compound; system; method; remark; infrared intensity (per cell, field normal to the surface) [km/mol]
Q³ α-cristobalite SiO₂(101) surface (4.9 SiOH nm⁻²); "band of the antisymmetric C-H stretch of CH3 bonded to N (the higher in wavenumber of 2 such; 6 modes per cell) at the reacting site after the step Hf-O-H* + Zr(NMe2)4 → Hf-O-Zr(NMe2)3* + HNMe2 (earlier: HfCl4 binds at O-H and loses Cl as HCl, then H2O replaces the grafted group's Cl with OH, releasing HCl (three times)), 1.6 nm² cell"; r2SCAN+rVV10; "not checked against measurements; the product may have lower forms"; 24